DFT results

At the HISS level, a Ga dangling bond (backed by three As) near the interface of HfO2 on GaAs(110) (1.0 Å into the GaAs from interface 2, the lower (110) face of GaAs against HfO2, total charge 0, reaction: Ga• + H2O → Ga-OH + H) (remark: one path at one site in one model; the dangling bond's spin starts on another atom; the released atom ends up bonded, not free; not checked against measurements) shows a reverse activation energy of 1.13 eV. According to LAK on r2SCAN geometries, an O atom (bonded to 3 In and 1 Zn; 3.83 Å from the defect) at interstitial H (charge -1; as a hydroxyl; nearest metals In at 2.4 Å, In at 2.6 Å, Zn at 2.7 Å, Zn at 2.7 Å and In at 2.8 Å) in non-crystalline In-Zn oxide of metal composition In:Zn = 2:1 (remark: such values missed their lab check; a learned potential made the glass; it may ionize in a larger cell; metals trap two of the electrons, and in HSE06 such forms are almost never as stable as charge +1) has a NQCC C_Q for ¹⁷O of 2.03 MHz. According to DD-RSH-CAM, beryllium at the magnesium position in orthorhombic ordered Mg₀.₅Zn₀.₅O [No. 26] (ordered phase of the alloy) (remark: the host's gap may be too wide) has a (2+/+) charge transition level above the VBM of 1.16 eV, a (2+/+) charge transition level below the CBM of 4.57 eV, a (+/0) charge transition level above the VBM of 1.71 eV and a (+/0) charge transition level below the CBM of 4.02 eV. According to HSE06 hybrid DFT, a defect pair of substitutional bismuth and substitutional carbon in Si (charge 0, spin 1/2, about C3v symmetry, nucleus: Si with 4 Si at 2.35 to 2.36 Å, 8.14 Å from the atom with the most spin, mean of 3 alike) has a local spin population from Voronoi analysis of 0.015 electrons, a net s-electron spin within the atom's projector augmented-wave sphere of 0.002 electrons, a net p-electron spin within the atom's projector augmented-wave sphere of 0.003 electrons and a d-orbital spin population in the atom's PAW sphere of 0.001 electrons. According to r2SCAN + transition-state theory with a kT/h prefactor, a Si dangling bond (backed by three Si, a centre of the Pb family) near the interface of SiO₂ on Si₀.₇₅Ge₀.₂₅(110) strained to the silicon lattice (0.7 Å into the Si0.75Ge0.25 from interface 2, total charge 0, reaction: Si-H + H′2 → Si-H′ + HH′) (remark: one path at one site in one model; the same calculation in HSE06 missed its lab check) has a base-10 logarithm of the zero-point-corrected forward rate in s⁻¹ at 125 °C of -16.8, a base-10 logarithm of the zero-point-corrected forward rate in s⁻¹ at 400 °C of -4.4, a log10(k_rev/s⁻¹) with zero-point energy correction at 125 °C of -16.7 and a log10(k_rev/s⁻¹) with zero-point energy correction at 400 °C of -4.4. At the RPBE on r2SCAN+rVV10 geometries level, one Cd atom on suspended single-layer 1T-PtS₂ with a closest-spaced pair of V_S, one per face (remark: not checked against measurements; the empty opening is metastable; assumes that the spin changes freely) shows a barrier to cross the sheet from its landing position of 1.23 eV and an out-of-plane migration barrier through the layer, starting at the deepest site of 1.43 eV. At the LAK on r2SCAN geometries level, a Zn atom (bonded to 5 O at 1.99 to 2.16 Å) in non-crystalline Ga-Zn oxide of metal composition Ga:Zn = 1:1 (undefected host, quenched structure no. 7) (remark: such values missed their lab check; a learned potential made the glass) shows a C_Q(⁶⁷Zn) of -8.1 MHz. At the r2SCAN meta-GGA level, an In atom (bonded to 6 O; 3.91 Å from the defect) at two interstitial H from a split H2 (charge 0; as one H on metal and a hydroxyl; the metals nearest to either H are Zn at 1.6 Å, Zn at 1.9 Å, Ga at 2.3 Å, Zn at 2.5 Å and In at 2.7 Å) in amorphous In-Ga-Zn oxide (In:Ga:Zn = 3:1:2) (remark: not checked against measurements; a learned potential made the glass; includes a lasting rearrangement of the glass; with the core hole its sign may differ) shows an In 1s binding energy shift without final-state effects, relative to the In average in the defect-free film of 0.00 eV and an initial-state In 1s core-level shift (CLS) from the same atom's binding energy in the pristine structure of 0.29 eV. According to rev-vdW-DF2, the band of the bend of CH bonded to two C and Ru (the 6th highest in wavenumber of 6 such; 5 modes per cell) at the reacting site after the step O-H* + RuCp2 → O-Ru(C5H5)* + CpH on hydroxylated m-HfO₂(1̄11) with 2.3 terminal and 2.3 bridging OH groups per nm² (A_cell = 1.3 nm²) (remark: such values missed their lab check in r2SCAN+rVV10; the product may have lower forms) has a mean harmonic wavenumber weighted by IR intensity of 828 cm-1. At the ωB97X-D3(BJ) level, the gas-phase ligand exchange MoCl5 + Al(C2H5)3 → Mo(C2H5)Cl4 + Al(C2H5)2Cl shows a ΔS_rxn at 298 K and 1 bar of -5.1 J/(mol K) and a ΔZPVE from reactants to products of 4.7 kJ mol⁻¹. According to PBEsol on r2SCAN geometries, B dopant at an N lattice site, cation-plane coherent TB on (111), in cubic HfN [No. 225] (remark: not checked against measurements; the reference site may not be converged) has an E_seg at the site nearest the fault plane, negative for binding of 0.079 eV and a segregation energy at the lowest-energy site near the fault (negative = bound) of -0.055 eV. At the RPBE level, a single W adatom on Mo(110) with Pt in a quarter of its top layer (remark: not checked against measurements; the added element's arrangement is assumed) shows an E_a for hopping along the fast-diffusion direction of 1.179 eV and an activation barrier for atomic exchange between the adatom and the surface layer of 0.945 eV. According to HSE06 hybrid DFT, a defect pair of zinc at the indium position and an indium vacancy in bixbyite In₂O₃ [No. 206] (at In sites with 6 O neighbors (average 2.18 Å) and 6 O neighbors (average 2.19 Å), spin moment 4 μB in the +2 charge state and 3 μB in the +1 charge state) (remark: the same atoms are lower as another defect; the spin is unsure; such energies were too low in their lab check) has a vertical emission energy for radiative electron capture at charge state +2 of 1.10 eV. At the ωB97X-D3(BJ) level, gaseous MoH((CH3)3CNH)Cp2 shows a μ of 2.03 D. At the r2SCAN-D4/SMD//B3LYP-D4 level, the wet-etch step in which HF cleaves the Si-O bond of Si(C₆H₅)(OH)₂-OSiH₃, a cluster representing a low-κ film or a silane monolayer, in aqueous solution (with 3 extra explicit water molecules and 1 M etchant, via an associative route) (remark: this method missed its lab check; the change with temperature is unreliable) shows a log10 of the Eyring rate constant per bond (s⁻¹) at 80 °C and 1 M etchant of 4.2. At the TASK level, a vacant O site near the interface of SiO₂ on the (001) surface of Si₀.₅Ge₀.₅ strained to Si (d = 1.8 Å from interface 1 into a-SiO₂, local coordination 2 × Si) (remark: one site in one model; shallow levels aren't counted) shows a q (E_VBM ≤ E_F ≤ E_CBM, Si₀.₅Ge₀.₅) of 0.00 e.